Crystal	Symmetry	Method	Density [g/cm³]	Energy above competing phases [meV/atom]	Cohesive energy [eV/atom]
Y$_{2}$Te$_{2}$S	Pnma	r²SCAN+rVV10	5.77	21	5.27